DFT results

- tetragonal Cd₂ZnSeTe₂ (I4̄m2): Stillinger-Weber (force field) mean atomic volume 30 Å^3/atom
- monoclinic HfSn₃S₄Se₄ (Cm): HSE06+D3 computed VBM–CBM gap 1.2 eV